According to r²SCAN+rVV10, the reaction Te-O + HF → Te-F + H-O of one molecule with one Te-O bond in glassy TeO2 (IS, molecule beside a single 1.89 Å bond chosen for low ETS, 4 O around the attacked Te and 2 Te around the leaving O, whose other bond lies at 107° to this one) (remark: a learned potential made the glass) has a d(Te–O) between the attacked and leaving atoms of 1.89 angstrom, a distance of the molecule's fluorine atom from the attacked tellurium atom of 2.74 angstrom, a distance between the attacking molecule's fluorine and the transferring hydrogen of 1.18 angstrom and a distance between the leaving O and the transferred H of 3.70 angstrom.